Formula, Space group, Case, Method, Remark, Result
scandium zirconium tin carbide (ScZrSnC), "P-3m1, trigonal", -, r2SCAN+SOC, -, density of states within about 0.4 eV of the Fermi energy 0.370 states/eV per atom
Ba2YPd3Sb4, C222, "Ag substituting for Pd (4-fold site), 1 in 9", HSE06, -, density of states within about 0.4 eV of the Fermi energy 0.238 states/eV per atom
S7 Se3 Sn4 Ta1, "P3m1, trigonal", "neutral missing Se atom (site 2 of 3), 45 atoms/cell", r2SCAN+D3(BJ)-ATM, -, density of states within about 0.4 eV of the Fermi energy 0.178 states/eV per atom
In5N3P2, Cm, "Sn substituting for In (site 3 of 5), 1 in 15", r2SCAN+SOC, -, density of states within about 0.4 eV of the Fermi energy 0.070 states/eV per atom
famatinite Cu₃SbS₄, "I-42m, tetragonal", "Sb-site Zr, 1 of 4 replaced", rev-vdW-DF2, -, density of states within about 0.4 eV of the Fermi energy 0.405 states/eV per atom
SrLaGa₂ intermetallic, "P-1, triclinic", "neutral Sr interstitial, 32 atoms/cell", SOGGA, -, density of states within about 0.4 eV of the Fermi energy 0.794 states/eV per atom
ScHf4N5, C2/m, -, HSE06, -, density of states within about 0.4 eV of the Fermi energy 0.220 states/eV per atom
Mo1 S2 Ta1 Te2, "Pm, monoclinic", -, r2SCAN+rVV10, -, density of states within about 0.4 eV of the Fermi energy 0.528 states/eV per atom
AlB₂ (aluminum diboride), "P6/mmm, hexagonal", "B-site O, 3.12% O substitution", r²SCAN, -, density of states within about 0.4 eV of the Fermi energy 0.123 states/eV per atom
Ti4NbAl11, P4mm, "neutral Ti vacancy (site 4 of 4), 64-atom cell", PBEsol, -, density of states within about 0.4 eV of the Fermi energy 0.423 states/eV per atom
TaW₂Mo intermetallic, "F-43m, cubic", "neutral missing Mo atom, 32 atoms/cell", r2SCAN+D3(BJ)+SOC, -, density of states within about 0.4 eV of the Fermi energy 0.524 states/eV per atom
Au₁₂Cu₃Zn intermetallic, "P4/mmm, tetragonal", -, PBEsol, -, density of states within about 0.4 eV of the Fermi energy 0.291 states/eV per atom
hafnium tantalum niobium carbide (Hf₂TaNbC₄), "R-3m, rhombohedral", -, SOGGA11, "doubtful: the average over energy may be far from the value at the Fermi level itself, and can even change the other way", density of states within about 0.4 eV of the Fermi energy 0.283 states/eV per atom
C4 Mo11 N12 Ta12 V1, "I4mm, tetragonal", -, optB88-vdW, -, density of states within about 0.4 eV of the Fermi energy 0.444 states/eV per atom
D019 WIr₃, -, "Ir-site Ru, 1 of 18 replaced", HSE06, -, density of states within about 0.4 eV of the Fermi energy 0.407 states/eV per atom
Ge1 La4 P2 Se1, "P2/m, monoclinic", "neutral interstitial O, 32 atoms/cell", LDA, -, density of states within about 0.4 eV of the Fermi energy 0.303 states/eV per atom
NbS2, Cmcm, -, MS-PBEl, -, density of states within about 0.4 eV of the Fermi energy 0.692 states/eV per atom
CrNi₇ intermetallic, "P4/mmm, tetragonal", "Cr-site Mo, 1 of 4 replaced", r²SCAN, -, density of states within about 0.4 eV of the Fermi energy 1.260 states/eV per atom; spin polarisation of the electronic states near the Fermi level -25.33 %; cell spin magnetic moment 18.94 μB; largest atomic spin magnetic moment 2.456 μB
magnesium titanium iridium boride (Mg₂TiIr₅B₂), "P4/mbm, tetragonal", "B-site N, 1 of 8 replaced", r2SCAN+SOC, -, density of states within about 0.4 eV of the Fermi energy 0.201 states/eV per atom
scandium indium sulfide (Sc₃InS), "R-3m, rhombohedral", "In-site Ge, 1 of 7 replaced", r²SCAN, -, density of states within about 0.4 eV of the Fermi energy 0.758 states/eV per atom
niobium gallium carbide MAX phase, -, "Nb-site Au, 6.25% Au substitution", HSE06, -, density of states within about 0.4 eV of the Fermi energy 0.318 states/eV per atom
C2 P1 Ta4 Zn1, "P-6m2, hexagonal", "C-site Si, 1 of 8 replaced", PBEsol, -, density of states within about 0.4 eV of the Fermi energy 0.323 states/eV per atom
Mg₂ScZn intermetallic, "F-43m, cubic", -, PBEsol, -, density of states within about 0.4 eV of the Fermi energy 0.429 states/eV per atom
niobium titanium tin sulfide (NbTi₂SnS₈), "C2, monoclinic", -, HSEsol, -, density of states within about 0.4 eV of the Fermi energy 0.234 states/eV per atom